Computed values

Calculations on triclinic AgF₄MoO₂ (P1) with r2SCAN+U yield a total magnetic moment per atom of 0.00 μ_B/atom. With r2SCAN+U+rVV10, we obtain for monoclinic Fe₂Mn₃O₆ (C2/m) a total magnetic moment per atom of 0.00 μ_B/atom. With r²SCAN, we obtain for Fe5Co4Ga (P63/mmc) a total magnetic moment per atom of 1.98 μ_B/atom. Calculations on MnVF4 (P2) with r2SCAN+U yield a total magnetic moment per atom of 0.11 μ_B/atom. With r²SCAN, we obtain for U2RuIr5 (P4/mmm) a total magnetic moment per atom of 0.00 μ_B/atom. With r²SCAN, we obtain for Ba2Co2O5 (I4/mmm) a total magnetic moment per atom of 0.00 μ_B/atom. With r²SCAN, we obtain for trigonal C₆FeN₆Ni₂ (P3̄1m) a total magnetic moment per atom of 0.27 μ_B/atom. Calculations on hexagonal AgScSi (P6̄2m) with r²SCAN yield a total magnetic moment per atom of 0.00 μ_B/atom.